Calculated properties

compound, space group, system, method, result
Zn2SSe, P-4m2, -, PBEsol, E_form -0.73 eV/atom
EuNiSn3, I4mm, -, PBEsol, E_form -0.53 eV/atom
BaAs2O6, C2/c, -, PBEsol, E_form -1.84 eV/atom
B20 RuGe, P2_13, "+1.5% strain along [001], no Poisson relaxation", r²SCAN, average nearest-neighbor distance 2.457 Å; distance from ruthenium to the closest atom in its first coordination shell 2.457 Å; distance from ruthenium to the furthest atom in its first coordination sphere 2.994 Å